First-principles data

Q: What does DFT (r2SCAN) give for neutral V_Ge (site 4 of 5) in Ge5Si7C4 (space group P1, no. 1) (32-atom simulation cell)?
A: The largest shift of a host atom is 2.177 Å.

Q: What does r2SCAN+SOC give for Pb substituting for Al (next to 6 Al, 2 Fe and 4 La) in LaFeAl4 (space group Pmma) (1 in 16)?
A: The density of states within about 0.4 eV of the Fermi level is 0.470 states/eV per atom.

Q: What does HSE12 give for the (10-10) surface of KFeMo2O8 (space group P-3m1) (14.8 Å film)?
A: The magnetic moment is 0.4 μB/atom.

Q: What does PBEsol+DMFT give for TiMn2Al (space group P4/mmm, no. 123)?
A: The largest lasting moment of a d shell in the paramagnet is 1.331 μB and the largest instantaneous moment of a d shell is 2.286 μB.

Task: estimate the DFT (r2SCAN) result for neutral V_Sr in SrIn5 (space group P6/mmm, no. 191) (36-atom simulation cell).
Answer: mean outward shift of the defect site's first shell of neighbours -0.236 Å and largest shift of a host atom 0.735 Å

Task: estimate the DFT (r2SCAN) result for the CrCu8 (100) surface (space group I4/mmm, no. 139) (7.6 Å slab).
Answer: work function 4.5 eV

Q: What does DFT-LDA give for the Bi2Te2Se (010) surface (space group P2_1/m, no. 11) (8.7 Å slab) (remark: doubtful: it includes the strain energy of another functional's geometry)?
A: The surface energy is 0.4 J/m2.

Q: What does DFT (r2SCAN) give for Y2Sc2CdIn11 (space group Cm) (far pair) (remark: doubtful: the reference from which the result counts may be unsound)?
A: The interaction energy of the pair (negative for attraction) is -0.096 eV.

Q: What does rev-vdW-DF2 give for a sheet of CdMn2Br6 (space group C2/m) (2 layers)?
A: The ionization potential is 6.2 eV.

Q: What does PET-MAD-S 1.6 (machine-learned potential) give for Cs3K2AuAs2 (space group R-3m, no. 166)?
A: The formation energy is -0.6 eV/atom.

Q: What does hybrid DFT (HSE06) give for the Ta8Au (001) surface (space group I4/mmm, no. 139) (5.1 Å slab) (remark: doubtful: it includes the strain energy of another functional's geometry)?
A: The surface energy is 2.9 J/m2.

Q: What does PBEsol+D3 give for Ag4In2SbAsSe8 (space group Cm) (remark: doubtful: it includes the strain energy of another functional's geometry)?
A: The energy of mixing from Ag2InSbSe4 and Ag2InAsSe4 in the Aem2 structure is 0.760 meV/atom.

Task: estimate the DFT (r2SCAN) result for neutral v_W in V6WGe (space group Pm-3, no. 200) (relative to the pure elements, supercell of 32 atoms).
Answer: formation energy 2.9 eV

Q: What does DFT (PBEsol) give for the Zr2AuAg (110) surface (space group P4mm, no. 99) (9.8 Å slab)?
A: The surface energy is 1.6 J/m2.

Experimentally, bulk InAs (sphalerite, F-43m) has a band gap of 0.36 eV (at Γ).
Q: What does WC give for the InAs (001) surface (space group P4_2/mnm, no. 136) (4.3 Å slab)?
A: The calculated band gap is 1.6 eV.

Task: estimate the DFT (r2SCAN) result for neutral V_Au (site 3 of 3) in AuSn3 (space group C2, no. 5) (32-atom simulation cell).
Answer: density of states within about 0.4 eV of the Fermi level 0.421 states/eV per atom

Q: What does hybrid DFT (HSE06) give for a thin film exposing the (100) face of CoZnSn (roughly 10 angstroms thick, using the ordered phase's crystallographic axes, outermost cobalt atoms replaced by iron)?
A: The calculated band gap is 0.0 eV.

Task: estimate the hybrid DFT (HSE06) result for V3WB8 (space group P6/mmm, no. 191).
Answer: calculated band gap 0.0 eV

Task: estimate the BEEF-vdW result for the Sc7Ge2Te2 (010) surface (space group Imm2, no. 44) (6.9 Å slab).
Answer: density of states within about 0.2 eV of the Fermi level 1.317 states/eV per atom

Q: What does rev-vdW-DF2 give for Zr2Sn2SSe7 (space group P3m1, no. 156)?
A: The bulk modulus is 33 GPa.

In the lab, Na2SO3 (P-3) shows a = 5.44, c = 6.13 Å (G3_2).
Task: estimate the hybrid DFT (HSE06) result for Na2SO3 (space group P-3, no. 147).
Answer: lattice constant a 5.472 Å and lattice constant c 6.150 Å

Task: estimate the r2SCAN+SOC result for a neutral Zn vacancy in Pt9Zn2Sn (space group P4/mmm) (24-atom cell).
Answer: density of states within about 0.4 eV of the Fermi level 0.728 states/eV per atom

Q: What does DFT (r2SCAN) give for Ge_Al in In2AlPSb2 (space group I-4m2, no. 119) (substituted fraction x = 1/5)?
A: The calculated widest gap near the Fermi level is 0.273 eV and the calculated gap between filled and empty levels is 0.000 eV.

Q: What does DFT (PBEsol) give for Mo2N3 (space group Cm)?
A: The bulk modulus is 259 GPa.